Hf$_6$NbC$_4$N$_3$ in Cm, monoclinic, neutral N$_{\mathrm{C}}$ (site 1 of 4), 42-atom cell, from the pure elements by HSE06 (remark: doubtful: it includes the strain energy of another functional's geometry) => formation enthalpy -1.8 eV
InAl4P4As in R3m by LAK => hole effective mass (harmonic mean over directions) 0.403 mₑ
CuCrO$_4$ in Cmcm, orthorhombic by HSE06 => max. atomic spin moment m$_s$ 0.784 μB
Pt$_2$NiZn in I4/mmm, tetragonal, Ir$_{\mathrm{Pt}}$, 1 in 16 by PBEsol => energy of substitution 0.7 eV
(101)-oriented Ca$_4$SnP surface in P4/mmm, tetragonal, 16.4 Å film by HISS+SOC => N(E) within ~0.2 eV of E$_F$ 0.314 states/eV per atom
GeO2 in C2/m, (001) surface, 6.0 Å film by AM05 => calculated bandgap energy 2.9 eV; vs experimental value: bulk GeO2 (rutile, P42/mnm): band gap 4.68 eV
BaCaPt2Ga2 in P-3m1 by r2SCAN => volume per atom 23 Å^3/atom
(010)-oriented Ca$_3$Ni$_2$Ga$_3$ surface in C2/m, monoclinic, 4.1 Å film by HSE06 (remark: doubtful) => N(E) within ~0.2 eV of E$_F$ 0.547 states/eV per atom